rucklidgeite (Bi$_2$PbTe$_4$), two-dimensional crystal, number of layers: 2 by rVV10 -> hole effective mass (harmonic mean over directions) 0.578 m_0
PbZn(110) surface in No. 221, 7.8 Å thick by DFT-r2SCAN (remark: doubtful: it includes the strain energy of another functional's geometry) -> specific surface energy 0.36 J m⁻²
ordered W$_{0.25}$Mo$_{0.75}$S$_2$ in No. 25 by r2SCAN+D3(BJ) -> computed largest energy gap near the Fermi level 0.989 eV, computed energy of the lowest unoccupied state relative to the highest occupied state 0.989 eV
Nb$_2$Ta$_4$N$_3$ in No. 8 by RPBE -> mean density of states in a window of roughly ±0.4 eV centred on E$_F$ 0.379 states/eV per atom
TaNbCN in Cm by PET-MAD-S 1.6 (machine-learned potential) -> minimum optical phonon frequency ω$_{min}$ at the Γ point (imaginary modes negative) 171.0 cm^-1
GaTe, two-dimensional crystal by DFT-PBEsol -> ionization potential 5.35 eV
AlGa$_2$N$_2$P in No. 156, neutral O interstitial defect, 36-atom host supercell by PBE+D3(BJ) -> mean density of states in a window of roughly ±0.4 eV centred on E$_F$ 0.092 states/eV per atom
ordered Be$_4$CuMg$_{0.5}$Cd$_{0.5}$ in No. 115, substitutional Ni impurity at the Cu site, 1 of 8 replaced by DFT-PBE -> a 4.434 Å, lattice parameter c 6.288 Å, average nearest-neighbor distance at the 16-coordinate dopant site 2.607 Å, volume change per atom -0.588 %
fluorite SrF$_2$(110) surface, 12.0 Å thick by DFT-PBEsol -> CBM depth below vacuum 0.81 eV
ordered HgTe$_{0.75}$S$_{0.25}$ in No. 215 by DFT-PBEsol -> incompressibility 45 GPa
CuLiClBr(11$\bar{2}$0) surface in No. 156, 7.8 Å thick by DFT-PBEsol -> computed E$_g$^dir 2.391 eV
Ti2TaNbSi8 in Pm by MS2 -> mean density of states in a window of roughly ±0.4 eV centred on E$_F$ 0.390 states/eV per atom
ordered Cd$_{0.5}$Mg$_{0.25}$Zn$_{0.25}$S$_{0.75}$Te$_{0.25}$ in No. 6, neutral S vacancy defect (next to 1 Cd, 2 Mg and 1 Zn), 32-atom supercell, elemental reference states by PBEsol+D3(BJ) (remark: doubtful: it includes the strain energy of another functional's geometry) -> formation energy 3.94 eV
ordered CdSe$_{0.75}$S$_{0.25}$ in No. 215 by DFT-r2SCAN -> E$_f$ -0.76 eV/atom
ordered Al$_{0.5}$Ga$_{0.5}$As in No. 8 by DFT-PBEsol -> computed electronic band gap 0.91 eV
Bi$_2$Cu$_3$ in No. 164 by PBE+D3 (remark: doubtful) -> mean density of states in a window of roughly ±0.2 eV centred on E$_F$ 0.392 states/eV per atom